InGaZnO₄ (#10), Fᵢ–Al_Ga center, Ga and Zn ordered in rows, charge -1, atom: O with 1 Ga at 1.81 Å, 1 Al at 1.90 Å, 2 Zn at 2.18 Å and 1 F at 2.27 Å, 1.9 Å from the defect by PBEsol ΔSCF on r2SCAN geometries (remark: such values missed their lab check) => O 1s XPS chemical shift vs. the equivalent site in the defect-free crystal -1.00 eV, ΔE_B(O 1s) relative to the perfect-crystal O site average -0.73 eV